r2SCAN ΔSCF on r2SCAN+rVV10 geometries predicts that a surface Ir atom (bonded to 9 Ir, and to Cl of the adsorbate; 1.2 Å below the adsorbate-free surface's top heavy atom; one of 3 alike) beside reacted SOCl2 (split into ClOS (on Ir and O) and Cl (on Ir)) on Ir(111) with a quarter monolayer of O adsorbed at fcc hollows in a (2×2) pattern (adsorption density 0.98 nm⁻²) (remark: other products may be lower) has an EB(Ir 4f7/2) (EF = 0, calibrated to one experimental line) of 60.58 eV, an Ir 4f7/2 CLS relative to the substrate component of -0.23 eV, a ΔBE_initial(Ir 4f7/2) vs. substrate peak of -0.24 eV and a final-state component of the Ir 4f7/2 CLS (referenced to the substrate line) of 0.01 eV.